Simulation summary

gaseous LaCl2(NEtMe), name: dichloro(ethylmethylamido)lanthanum / PBE0-D3(BJ)//ωB97X-D3(BJ) (remark: not checked against measurements) / vertical ionization energy 8.14 eV / adiabatic ionization energy 7.41 eV / vertical electron affinity 0.91 eV / adiabatic electron affinity 0.96 eV / anion vertical detachment energy 1.12 eV
gaseous Ge(NCO)4, name: tetrakis(isocyanato)germane / binary-encounter-Bethe (BEB) theory on Hartree-Fock orbitals with an ωB97M-V threshold (remark: not checked against measurements) / electron-impact ionization rate coefficient (Maxwellian electrons, kT = 2 eV) 1.2e-16 m³/s / electron-impact ionization rate coefficient (Maxwellian electrons, kT = 3 eV) 1.4e-15 m³/s / electron-impact ionization rate coefficient (Maxwellian electrons, kT = 5 eV) 1.2e-14 m³/s / electron-impact ionization rate coefficient (Maxwellian electrons, kT = 10 eV) 8.5e-14 m³/s
oxidation by aqueous HO2⁻ of the Si-Si bond at a (100)-like Si(OH)2-Si edge site of the H-terminated Si10 cage model of silicon, stepwise oxidation mechanism, 3 additional explicit waters, etchant concentration 1 mol/L / ωB97M-V/C-PCM//B3LYP-D4 (remark: this method missed its lab check; the change with temperature is unreliable) / log10 of the Eyring rate per bond in s⁻¹ (80 °C, 1 mol/L of etchant) 7.6
SiC [P63mc], 4H polytype, in tension along [10-10], other stresses relaxed / r²SCAN / transverse strain (perpendicular to the load and to [-12-10], at 15% tensile strain) -1.1 % / transverse strain (perpendicular to the load and to [-12-10], at 17.5% tensile strain) -1.1 % / transverse strain (perpendicular to the load and to [-12-10], at 18.8% tensile strain) -1.1 % / transverse strain (perpendicular to the load and to [-12-10], at 20% tensile strain) -1.0 %
antipolar orthorhombic (Pbca) ZrO2 with Y on 12.5% of the cation sites and compensating vacancies on 3.12% of the O sites, with the dopants filling adjacent cation planes in turn, normal to the polar phase's a axis, relaxed lattice, Zr28Y4O62 simulation cell / HSE06 on r2SCAN+rVV10 geometries (remark: not checked against measurements; the polar phase is strongly distorted) / energy relative to the polar Pca21 phase -1.5 meV per formula unit
HfB2 [P6/mmm], Ru on Hf's site, rich limits set by the pure elements or spontaneous vacancies, ignoring other compounds / PBEsol on r2SCAN geometries (remark: not checked against measurements; may not be converged with the cell's size) / solution energy (Hf-rich, Ru from bulk Ru) 4.56 eV / solution energy (B-rich, Ru from bulk Ru) 1.33 eV
one K adatom on free-standing monolayer 1H-MoS2 with three vacant S columns around one ring / HSE06+rVV10 on r2SCAN+rVV10 geometries (remark: not checked against measurements) / barrier to pass through the sheet from where it lands 4.66 eV
free pair of neutral chlorine and osmium atoms, lowest state found, E(AB) − E(A) − E(B) / scalar-relativistic r2SCAN (remark: not checked against measurements; lacks spin-orbit coupling, which matters here) / interaction energy (1 Å apart) 129.7 eV / interaction energy (1.1 Å apart) 80.57 eV / interaction energy (1.2 Å apart) 49.53 eV / interaction energy (1.3 Å apart) 30.03 eV / interaction energy (1.4 Å apart) 17.60 eV / interaction energy (1.5 Å apart) 9.277 eV
perovskite (SrTiO3)_4 containing 1 substitutional C at Ti positions, stress-free P1 structure / r2SCAN+rVV10 (remark: not checked against measurements) / largest displacement of O from its ideal site 0.58 Å
isolated GaN(100) slab of 5 cation planes built from the B1 (Fm-3m) phase, unpassivated / r2SCAN+rVV10 (remark: not checked against measurements; the k-mesh can miss a band edge) / ionisation energy (mean of both faces) 4.80 eV / electron affinity (mean of both faces) 4.46 eV / calculated band gap (counting any surface states) 0.35 eV
gaseous ZnMe(hmds), name: (bis(trimethylsilyl)amido)(methyl)zinc / binary-encounter-Bethe (BEB) theory on Hartree-Fock orbitals with an ωB97M-V threshold (remark: not checked against measurements) / peak total electron-impact ionization cross section 30.9 Å² / electron energy at the peak of the ionization cross section 74 eV
free pair of neutral strontium and bismuth atoms, lowest-lying state found, central collision (b = 0), energy in the centre-of-mass frame / scalar-relativistic r2SCAN (remark: not checked against measurements; lacks spin-orbit coupling, which matters here) / distance of closest approach (at 1 eV) 2.374 Å / distance of closest approach (at 3 eV) 2.191 Å / distance of closest approach (at 10 eV) 1.912 Å / distance of closest approach (at 30 eV) 1.613 Å / distance of closest approach (at 100 eV) 1.280 Å
H atom transfer from adsorbed SiHN(CH3)2 to the Si-terminated Mo5Si3(110) surface, leaving SiN(CH3)2* / optB88-vdW//rev-vdW-DF2 (remark: not checked against measurements) / reaction energy (each species adsorbed separately) -0.38 eV
dicobalt hexacarbonyl tert-butylacetylene adsorbed on fluorinated monoclinic HfO2(-111), with 18.3 F per nm², molecular adsorption, coverage 0.76 nm⁻² / r2SCAN+rVV10 (remark: not checked against measurements; the surface is metastable, as it has a lower form; a bond of the surface opens) / adsorption energy (negative if bound) -0.98 eV
hydroxylated bixbyite In2O3(111), with 3.4 bridging OH per nm², surface O atom (bonded to 2 In, and to Hf of the adsorbate; 0.3 Å below the adsorbate-free surface's top heavy atom) beside the adsorbed product of the step O-H* + HfCl4 → O-HfCl3* + HCl, coverage 0.56 per nm² / r2SCAN on r2SCAN+rVV10 geometries (remark: the product may have lower forms) / Bader charge of O (ground state) -1.27 e / Bader charge of O (with the core hole, counting its charge) -0.79 e
monoclinic Ga1 In1 O4 Zn1 [P2/m], vacancy–vacancy defect pair (V_Ga–V_O), Ga and Zn ordered in rows, charge -1, on the O site with 2 Ga at 1.88 to 2.15 Å and 2 Zn at 1.97 Å, atom: O with 1 Ga at 1.79 Å and 2 Zn at 1.88 to 2.02 Å, 2.2 Å from the defect / HSE06 ΔSCF on r2SCAN geometries (remark: such values missed their lab check) / core-level O 1s binding-energy shift (relative to the same site in the perfect crystal) -1.71 eV / core-level O 1s binding-energy shift (relative to the mean over O's sites in the perfect crystal) -1.44 eV
Ru (0001), bare, NH3 adsorbed on a full inhibitor layer of aniline (bound by aniline → C6H6N* + ½ H2; 1.9 per nm²), surface cell area 1.57 nm², p = 10 Pa / transition-state theory on r2SCAN+rVV10 (remark: this method missed its lab check on layers' densities and losses) / log10 of the equilibrium fractional coverage by the intact molecule, ignoring reactions (250 °C) -3.9
BH3(ads) → BH2(ads) + H(ads) on Mo(110) at a Cl precoverage of 5.3 nm⁻², simulation cell of 1.12 nm² in the surface plane / harmonic transition-state theory on rev-vdW-DF2 (remark: this method missed its lab check on clean surfaces' barriers) / log10 of the forward rate constant in s⁻¹ (200 °C) 11.1 / log10 of the forward rate constant in s⁻¹ (300 °C) 11.6 / log10 of the forward rate constant in s⁻¹ (400 °C) 11.9
gas-phase reaction HfI4 + Si(OH)2(OSiH3)2 → Hf(OSi(OH)(OSiH3)2)I3 + HI, second reactant: a molecular model of a geminal silanol; surface modeled: silica / transition-state theory with Eckart tunneling on PW6B95-D3(BJ)//ωB97X-D3(BJ) (remark: not checked against measurements; another of the model's groups binds in the highest saddle, which may lie too low; overstated, as the saddle lies below the reactants) / log10 of the rate constant in cm³ molecule⁻¹ s⁻¹ (100 °C, high-pressure limit) -13.7 / log10 of the rate constant in cm³ molecule⁻¹ s⁻¹ (200 °C, high-pressure limit) -14.4 / log10 of the rate constant in cm³ molecule⁻¹ s⁻¹ (300 °C, high-pressure limit) -14.8 / log10 of the rate constant in cm³ molecule⁻¹ s⁻¹ (400 °C, high-pressure limit) -15.1
polar orthorhombic (Pca21) ZrO2 with Ni on 3.12% of the cation sites and compensating vacancies on 1.56% of the O sites, stress-free, one quasi-random Zr31NiO63 cell, uniform polarization reversal with oxygen crossing the cation planes, through Pbcm / GGA-PBEsol (remark: the same calculation in r2SCAN+rVV10 missed its lab check; real films switch at far lower fields) / intrinsic coercive field from the path's steepest slope (forward) 14.0 MV/cm / intrinsic coercive field from the path's steepest slope (backward) 14.0 MV/cm
PtBi2 [Pbca], r2SCAN structure, axes a < b < c / r²SCAN (remark: without dispersion, so weakly bound layers or chains may lie too far apart) / ballistic conductance per area (across the (111) plane) 0.180 ×10¹⁵ S/m²
the reaction Ir(EtCp)(chd)(g) + 9/4 CH3OH(g) → Ir(s) + 13/2 C2H4(g) + 9/4 CO(g), chd: 1,3-cyclohexadiene / ωB97M(2) with measured sublimation enthalpies (remark: the same calculation in ωB97M-V missed its lab check) / reaction enthalpy at 298 K 4.60 eV
[WO2(OH)2(H2O)2](aq) + HF(aq) = [WO2F(OH)(H2O)2](aq) + H2O / ωB97M-V/SMD//B3LYP-D4 with 12 explicit outer waters plus a DLPNO-CCSD(T) correction found without them (remark: not checked against measurements, and ωB97M-V/SMD's mean absolute error on binding constants is 1.8 log units) / log10 of the equilibrium constant at 25 °C 2.7
180° polarization domain wall on the (010) plane of orthorhombic ZrO2 (space group No. 29, Pca2_1), with the tetragonal pattern reversed and the polar layers shifted by half a cell, at +2% biaxial strain across the polar axis / r2SCAN+rVV10 / mean bond length of Zr (inside a domain) 2.181 Å / mean bond length of Zr (at the wall) 2.182 Å / mean bond length of Zr (at the moving wall's transition state) 2.182 Å